First-principles data

CCSD(T)//ωB97X-D3(BJ) run on the gas-phase dissociative ionization e⁻ + NiCl2(C2H4) → NiCl2⁺ + C2H4 + 2 e⁻ (remark: not checked against measurements; a ground state's spin is unsure) finished: thermodynamic threshold energy at 0 K = 12.21 eV
ωB97M-V//ωB97X-D3(BJ) run on gas-phase dissociative electron attachment e⁻ + AlEt2 → AlEt + C2H5⁻ (remark: not checked against measurements) finished: thermodynamic threshold energy at 0 K = 1.79 eV
r2SCAN-D4//ωB97X-D3(BJ) run on the gas-phase ion-pair formation e⁻ + Mo(EtCp)(CO)(NO) → Mo(EtCp)(NO)⁻ + CO⁺ + e⁻ (remark: not checked against measurements; the double hybrid and the other functionals disagree) finished: thermodynamic threshold energy at 0 K = 14.88 eV
CCSD(T)//ωB97X-D3(BJ) run on gas-phase DEA channel Si(SiH3)Cl + e⁻ → SiCl + SiH3⁻ (remark: not checked against measurements) finished: thermodynamic threshold energy at 0 K = 1.04 eV
ωB97M-V//ωB97X-D3(BJ) run on capture of a free electron by vapor-phase Ti(GeH3)Cl3 with dissociation to TiCl3⁻ + GeH3 (remark: not checked against measurements) finished: thermodynamic threshold energy at 0 K = -0.72 eV
CCSD(T)//ωB97X-D3(BJ) run on electron-attachment-induced dissociation of gaseous ICl into I⁻ and a neutral chlorine atom (remark: not checked against measurements) finished: thermodynamic threshold energy at 0 K = -0.90 eV
B2GP-PLYP-D3(BJ)//ωB97X-D3(BJ) run on TaBr + Cl⁺ + 2e⁻ channel in the electron ionization of gas-phase TaClBr (remark: not checked against measurements; includes a large, rough spin-orbit shift; a ground state's spin is unsure; spin-contaminated) finished: thermodynamic threshold energy at 0 K = 18.07 eV
ωB97M-V//ωB97X-D3(BJ) run on gas-phase dissociative electron attachment e⁻ + ZrCp2Cl → ZrCpCl + Cp⁻ (remark: not checked against measurements) finished: thermodynamic threshold energy at 0 K = 2.78 eV
ωB97M-V//ωB97X-D3(BJ) run on dipolar dissociation (DD) channel e⁻ + CHF2CH2 → [CH2]⁻ + [CHF2]⁺ + e⁻ (gas phase), parent molecule: 2,2-difluoroethyl radical (remark: not checked against measurements) finished: thermodynamic threshold energy at 0 K = 12.35 eV
CCSD(T)//ωB97X-D3(BJ) run on gas-phase DEA channel GeH2(OH)2 + e⁻ → GeH2(OH) + OH⁻ (remark: not checked against measurements) finished: thermodynamic threshold energy at 0 K = 2.75 eV
B2GP-PLYP-D3(BJ)//ωB97X-D3(BJ) run on gas-phase dissociative ionization e⁻ + Ti(OEt)3 → Ti(OEt)2⁺ + OEt + 2 e⁻ (remark: not checked against measurements; a structure keeps a stray imaginary mode) finished: thermodynamic threshold energy at 0 K = 10.86 eV
PBE0-D3(BJ)//ωB97X-D3(BJ) run on gas-phase dissociative ionization e⁻ + tBu-dad → (CH3)3CNCHCHNC(CH2)(CH3)2 + H⁺ + 2 e⁻, parent molecule: 1,4-di-tert-butyl-1,4-diazabutadiene finished: thermodynamic threshold energy at 0 K = 17.82 eV
ωB97M-V//ωB97X-D3(BJ) run on gas-phase dissociative electron attachment e⁻ + SiMeCl → SiMe⁻ + Cl (remark: not checked against measurements) finished: thermodynamic threshold energy at 0 K = 3.94 eV
CCSD(T)//ωB97X-D3(BJ) run on I⁻ formation from gaseous SbH2I by electron-induced ion-pair dissociation, leaving SbH2⁺ (remark: not checked against measurements) finished: thermodynamic threshold energy at 0 K = 7.68 eV
B2GP-PLYP-D3(BJ)//ωB97X-D3(BJ) run on Cl⁻ formation from gaseous SiCl2(NH2) by electron-induced ion-pair dissociation, leaving SiCl(NH2)⁺ (remark: not checked against measurements) finished: thermodynamic threshold energy at 0 K = 8.06 eV
ωB97M-V//ωB97X-D3(BJ) run on gas-phase ion-pair formation e⁻ + WF6(NMe3) → WF6⁻ + NMe3⁺ + e⁻ (remark: not checked against measurements) finished: thermodynamic threshold energy at 0 K = 5.02 eV
ωB97M-V//ωB97X-D3(BJ) run on gas-phase dissociative ionization e⁻ + Ta(NtBu)(OH) → Ta(OH) + NtBu⁺ (rearranged) + 2 e⁻ (remark: not checked against measurements; spin-contaminated) finished: thermodynamic threshold energy at 0 K = 11.96 eV
PBE0-D3(BJ)//ωB97X-D3(BJ) run on gas-phase dissociative ionization e⁻ + Si(CH2Ph)Cl3 → SiCl3⁺ + CH2Ph + 2 e⁻ (remark: not checked against measurements) finished: thermodynamic threshold energy at 0 K = 11.26 eV
ωB97M-V//ωB97X-D3(BJ) run on the gas-phase dissociative electron attachment e⁻ + MoCpF2 → MoF2 + Cp⁻ (remark: not checked against measurements; a ground state's spin is unsure) finished: thermodynamic threshold energy at 0 K = 1.79 eV
ωB97M-V//ωB97X-D3(BJ) run on gas-phase dissociative electron attachment e⁻ + AlMe3(AsH3) → AlMe2(AsH3) + CH3⁻ (remark: not checked against measurements) finished: thermodynamic threshold energy at 0 K = 3.65 eV
r2SCAN-D4//ωB97X-D3(BJ) run on the gas-phase dissociative electron attachment e⁻ + BCl(NH3) → B(NH3)⁻ (as loosely held pieces) + Cl (remark: not checked against measurements) finished: thermodynamic threshold energy at 0 K = 1.30 eV
ωB97M-V//ωB97X-D3(BJ) run on the gas-phase dissociative ionization e⁻ + FeH2(CO) → FeH2⁺ (rearranged) + CO + 2 e⁻ (remark: not checked against measurements; unsure, as CCSD(T) disagrees; a ground state's spin is unsure) finished: thermodynamic threshold energy at 0 K = 7.97 eV
B2GP-PLYP-D3(BJ)//ωB97X-D3(BJ) run on gas-phase dissociative ionization e⁻ + Zr(NMe2)2(OH)2 → Zr(NMe2)2(OH)⁺ + OH + 2 e⁻ (remark: not checked against measurements) finished: thermodynamic threshold energy at 0 K = 10.88 eV
CCSD(T)//ωB97X-D3(BJ) run on dipolar dissociation (DD) channel e⁻ + ReO3H → [ReO3]⁻ + H⁺ + e⁻ (gas phase) (remark: not checked against measurements; some of this molecule's thresholds have a large triples correction) finished: thermodynamic threshold energy at 0 K = 13.57 eV
B2GP-PLYP-D3(BJ)//ωB97X-D3(BJ) run on gas-phase dissociative electron attachment e⁻ + CuH(vtms) → Cu(vtms)⁻ (as loosely held pieces) + H, vtms: vinyltrimethylsilane (remark: not checked against measurements) finished: thermodynamic threshold energy at 0 K = 2.63 eV
CCSD(T)//ωB97X-D3(BJ) run on gas-phase dissociative ionization e⁻ + AlH3(NCMe) → AlH2(NCMe) + H⁺ + 2 e⁻, NCMe: acetonitrile (remark: not checked against measurements) finished: thermodynamic threshold energy at 0 K = 17.08 eV
B2GP-PLYP-D3(BJ)//ωB97X-D3(BJ) run on electron-attachment-induced cleavage of vapor-phase SO2F2 into neutral SOF2 and the atomic oxygen anion (remark: not checked against measurements) finished: thermodynamic threshold energy at 0 K = 2.69 eV
CCSD(T)//ωB97X-D3(BJ) run on dissociative electron capture by gaseous SiClBr3 to give SiClBr2⁻ and atomic bromine (remark: not checked against measurements) finished: thermodynamic threshold energy at 0 K = 0.73 eV
PBE0-D3(BJ)//ωB97X-D3(BJ) run on the gas-phase dissociative ionization e⁻ + WO2Br2 → WO2Br + Br⁺ + 2 e⁻ (remark: not checked against measurements) finished: thermodynamic threshold energy at 0 K = 15.75 eV
B2GP-PLYP-D3(BJ)//ωB97X-D3(BJ) run on gas-phase dissociative electron attachment e⁻ + BMe3(PH3) → BMe2(PH3) + CH3⁻ (remark: not checked against measurements) finished: thermodynamic threshold energy at 0 K = 3.53 eV
CCSD(T)//ωB97X-D3(BJ) run on reaction Mo(NH2)3(g) + e⁻ → Mo(NH2)2⁺(g) + NH2(g) + 2e⁻ (remark: not checked against measurements) finished: thermodynamic threshold energy at 0 K = 10.48 eV
B2GP-PLYP-D3(BJ)//ωB97X-D3(BJ) run on electron-attachment-induced cleavage of vapor-phase ZnCl(OAc) into neutral Zn(OAc) and the atomic chlorine anion (remark: not checked against measurements) finished: thermodynamic threshold energy at 0 K = 0.86 eV